Calculated properties

compound, symmetry, case, method, result
Hf2Ni3Pd3, P3m1, "(0001) surface, slab: large", "BEEF-vdW, on RPBE's structures", adsorption energy ΔE_C calculated with the BEEF-vdW functional 3.68 eV; adsorption energy ΔE_O calculated with the BEEF-vdW functional -0.47 eV; carbon adsorption energy minus oxygen adsorption energy with the BEEF-vdW functional 4.15 eV
Cd10GdLiO8S4, P1, -, DFT-r2SCAN, atomic volume 18 Å³ per atom
PdHf18Sn5O48, C2, -, B3LYP, atomic volume 12 Å³ per atom
Bi4CuNiMg2Lu2, R3m, -, HSE06+D3, crystal density 9.77 g cm⁻³; energy relative to competing phases 20 meV atom⁻¹
LaF3, P63/mmc, -, DFT-r2SCAN, net spin moment 0.0 μB per atom
IrBa4O6, R-3c, -, DFT-HSE06, theoretical bandgap energy 1.5 eV
HfAs2O5(001) surface, Pbcn, -, DFT-r2SCAN, VBM depth below vacuum 6.1 eV
ZrSc5N4, C2/m, -, DFT-r2SCAN, formation enthalpy -1.7 eV/atom
antifluorite Mg2C, -, -, DFT-r2SCAN, net spin moment 0.0 μB per atom
ordered Zn2PBr0.5Cl0.5, I-42m, -, r²SCAN+rVV10, crystal density 4.13 g cm⁻³; energy relative to competing phases 24 meV atom⁻¹; cohesive energy 2.67 eV/atom
Ba5O13P3, P63/m, -, DFT-r2SCAN, largest local moment 0.90 μB; Js 0.00 T; energy by which FM order is favored over the best competing order -3 meV per magnetic atom
Hf2ScNaS6, C2/m, -, DFT-r2SCAN, net spin moment 0.0 μB per atom
Zn24S23(100) surface, Pm, -, DFT (LDA), surface energy 0.7 J m-2
Sn2Zn5Cu4Na, P4/mbm, -, DFT-r2SCAN, atomic volume 16 Å³ per atom
AlRu3Ti3NaTe, I-4m2, -, DFT-PBEsol, formation enthalpy -0.7 eV/atom
NbNa3O4, P4122, -, DFT-r2SCAN, net spin moment 0.0 μB per atom
Mo2TaCrO10, P21/m, -, r²SCAN+U, energy relative to competing phases 62 meV atom⁻¹
CuAl3P2Se2, P-4m2, (001) surface, DFT-r2SCAN, VBM depth below vacuum 6.1 eV
CoMoSi, P-62m, elements: metals, DFT-r2SCAN, minimum site-exchange energy of two unlike atoms 1.88 eV
KBa7Fe3GeS16, Pm, -, r²SCAN+rVV10, formation enthalpy -1.5 eV/atom
Y2Te5O13, P-1, -, DFT-HSE06, theoretical bandgap energy 4.2 eV
La10Bi8O27, P1, -, DFT-r2SCAN, compression modulus 62 GPa
Ca2Na4GeSe2, P-3m1, -, DFT-HSE06, theoretical bandgap energy 0.8 eV
Cr2GeN, Cmcm, -, DFT-r2SCAN, net spin moment 0.0 μB per atom